Calculated properties

TaNb3W4 (space group Pmmm), Mo substituting for W (next to 8 Nb), 25% Mo by r2SCAN → density of states within about 0.4 eV of the Fermi level 0.715 states/eV per atom
AgCu₂O₄ (space group P1̄) by v2-sregTM → density of states within about 0.4 eV of the Fermi level 0.437 states/eV per atom
Ba₃PtPd₄Au₄ (space group P2) by HISS+SOC → density of states within about 0.4 eV of the Fermi level 0.237 states/eV per atom
Sc₆PTe₃Se₂ (space group C2/m), neutral Te-site vacancy (V_{Te}) (site 1 of 2), 36-atom cell by r2SCAN → density of states within about 0.4 eV of the Fermi level 0.497 states/eV per atom
RhPd2In4 (space group I4/mmm), neutral Rh-on-Pd antisite, 28-atom cell by r2SCAN → density of states within about 0.4 eV of the Fermi level 0.453 states/eV per atom
TiAgAl2 (space group I-4m2), neutral Al vacancy (site 2 of 2), 36-atom cell by r²SCAN+D3(BJ)-ATM → density of states within about 0.4 eV of the Fermi level 0.746 states/eV per atom
HfZrTa2Se8 (space group C2/m) by BEEF-vdW → density of states within about 0.4 eV of the Fermi level 0.389 states/eV per atom
Hf₂NbC₃ (space group P3̄m1), Sc dopant on a Nb site (Sc_{Nb}), 1 in 4 by LDA → density of states within about 0.4 eV of the Fermi level 0.212 states/eV per atom